Simulation summary

1. BaCaMgTe3 in Cmcm, (100) plane strained biaxially by +1.5%: HSE06 computed band gap Eg 2.33 eV
2. PbCd5Te6 in R3: LDA computed band gap Eg 0.30 eV
3. In3AlAs4 in I-42m: r2SCAN+rVV10 computed band gap Eg 0.69 eV
4. BeAg2TiSe4 in I-4: AM05 computed band gap Eg 0.95 eV